First-principles data

Ta2NbO8 (space group P-1)
functional: r²SCAN
magnetic moment: 0.00 μB/atom

Mn4Pd (space group I4/m)
functional: r²SCAN
volume: 14.7 Å³/atom

GeSbBr8 (space group P-1)
functional: r²SCAN+rVV10
formation energy: -0.55 eV/atom

AuGaSiO5 (space group P21/c)
functional: r²SCAN
theoretical band gap: 1.73 eV